[r²SCAN] La₆PtGa₂ in P6̄2m, hexagonal: absorption of a small sphere in water (400 to 700 nm) = 20 μm²/μm³, absorption of a small sphere in water (700 to 1350 nm) = 4.3 μm²/μm³
[r²SCAN] YbRh2SiP in I4mm: colour CIELAB (L*) = 75, colour CIELAB (a*) = 1, colour CIELAB (b*) = 7, colour CIELAB (C*) = 7
[r²SCAN] Rb₂IrAgH₆ in P3̄m1, trigonal, 193Ir Mössbauer parameters: isomer shift against Ir metal (Ir) = 0.07 mm/s
[r²SCAN] Sc₂CoCu in Fm3̄m, cubic: formation energy = -0.25 eV per atom
[r²SCAN] Y₂ZrPd₃Al₃ in Amm2, orthorhombic: electrons per atom (filled shells, Al 3p) = 2.3, band centre from the Fermi level (filled shells, Al 3p) = -2.54 eV
[r²SCAN] CaYIn₄O₈ in R3m, rhombohedral: resistivity times mean free path along worst axis = 54.7 ×10⁻¹⁶ Ω m²
[r²SCAN] ZnGa₃ON₃ in P1, triclinic: mean Bader charge (Zn) = 1.16 e, mean Bader charge (Ga) = 1.69 e, mean Bader charge (O) = -1.33 e, mean Bader charge (N) = -1.63 e
[r²SCAN+U+rVV10] CsTmMnBr₆ in P312, trigonal (remark: 4f levels left out): energy above hull = 41 meV/atom, density = 4.05 g/cm³, net moment without 4f moments = 5 μB per formula unit
[r²SCAN] BaTa₄O₁₁ in P6₃22, hexagonal: volume = 13.5 Å³ per atom
[r²SCAN] Ru₃Ga₂Al in Cmmm, orthorhombic: colour CIELAB (L*) = 61, colour CIELAB (a*) = 10, colour CIELAB (b*) = -16, colour CIELAB (C*) = 19
[r²SCAN] CuHgPtO₄ in Imma, orthorhombic: distance to the next valence band of its spin = 0.16 eV
[HSE06] Na₃NiIn₂O₆ in C2/m, monoclinic: sizes of the largest moments within atomic spheres (Ni) = 0.94 μB
[r²SCAN] CaNi8In3 in R3m: states at the Fermi level per eV per atom of its element (Ca 3d) = 0.21, states at the Fermi level per eV per atom of its element (Ni 3d) = 0.92, states at the Fermi level per eV per atom of its element (In 5s) = 0.23, states at the Fermi level per eV per atom of its element (In 5p) = 0.19
[r²SCAN] LaAuGe₃ in Cmcm, orthorhombic: resistivity times mean free path along worst axis = 37.8 ×10⁻¹⁶ Ω m²
[r²SCAN] LiB₆C in Amm2, orthorhombic: shear modulus = 194 GPa, Young's modulus = 441 GPa, Poisson ratio = 0.14, density = 2.34 g/cm³, hydrostatic bulk modulus = 198 GPa, universal anisotropy index = 0.68
[r²SCAN] U₃Ni₅Al₁₉ in Cmcm, orthorhombic: electrons per atom (filled shells, U 6d) = 3.2, band centre from the Fermi level (filled shells, U 6d) = -2.74 eV, electrons per atom (filled shells, U 5f) = 2.9, band centre from the Fermi level (filled shells, U 5f) = -0.49 eV, electrons per atom (filled shells, Ni 3d) = 8.9, band centre from the Fermi level (filled shells, Ni 3d) = -2.69 eV
[r²SCAN] Y₂RuZn in P4/mmm, tetragonal: mean Bader basin volume (Y) = 15.9 Å³, mean Bader basin volume (Ru) = 27.4 Å³, mean Bader basin volume (Zn) = 25.6 Å³
[r²SCAN+rVV10 shifted to the HSE06 gap] Na₃NbSe₄ in P4̄3m, cubic: onset of direct absorption at 10 per μm = 3.45 eV, direct absorption at 589 nm = 0.00 per μm, efficiency of an ideal solar cell 0.5 μm thick by direct absorption = 1.4 %
[r²SCAN] ordered Ta₀.₅Nb₀.₅Mn₂ in P3̄m1, trigonal: resistivity times mean free path along worst axis = 27.6 ×10⁻¹⁶ Ω m²
[r²SCAN] Ba₆Au₅As in Immm, orthorhombic: formation energy = -0.87 eV per atom
[r²SCAN] Ni2PdS4 in Fd-3m: wavelength (dip in reflectance) = 460 nm, reflectance (dip in reflectance) = 41 %
[r²SCAN+U] CaNi₂O₄ in C2/c, monoclinic: mean Bader basin volume (Ca) = 12.0 Å³, mean Bader basin volume (Ni) = 8.3 Å³, mean Bader basin volume (O) = 12.3 Å³
[r²SCAN] V₆RhAs in Pm3̄, cubic: mean Bader charge (V) = 0.59 e, mean Bader charge (Rh) = -2.01 e, mean Bader charge (As) = -1.52 e
[r²SCAN+rVV10] Ga(NO₂)(NO₃)₄ in C2, monoclinic: electrons per atom (filled shells, O 2p) = 4.3, band centre from the valence band top (filled shells, O 2p) = -3.63 eV
[r²SCAN] CaCe₃P₄ in Cmmm, orthorhombic: electrons per atom (filled shells, Ce 5d) = 2.1, electrons per atom (filled shells, Ce 4f) = 1.1, band centre from the Fermi level (filled shells, Ce 4f) = -0.46 eV, electrons per atom (filled shells, P 3p) = 4.0, band centre from the Fermi level (filled shells, P 3p) = -1.87 eV
[HSE06] ordered Mg₂Sn₀.₅Ge₀.₅ in P4/mmm, tetragonal: calculated band gap = 0.29 eV
[r²SCAN+U shifted to the HSE06 gap] Sr₃LaV₂O₈ in Amm2, orthorhombic: onset of direct absorption at 10 per μm = 1.78 eV, efficiency of an ideal solar cell 0.5 μm thick by direct absorption = 23.8 %
[r²SCAN+rVV10] Ba₂GeBi₅ in I4mm, tetragonal: interband ε2 (3 eV) = 11, interband ε2 (5 eV) = 5.9
[r²SCAN] calcium nitride in Pbcn, orthorhombic: electrons per atom (filled shells, N 2p) = 4.9, band centre from the valence band top (filled shells, N 2p) = -0.72 eV
[r²SCAN] Sc₂Co₂Si₂C in C2/m, monoclinic: electrons per atom (filled shells, C 2p) = 3.3, band centre from the Fermi level (filled shells, C 2p) = -4.59 eV
[r²SCAN+rVV10] anticotunnite rubidium sulfide: nearest neighbours (Rb–S) = 3.22 Å
[r²SCAN+SOC] BAsO₃ in P2₁/c, monoclinic: r2SCAN gap with the coupling = 4.66 eV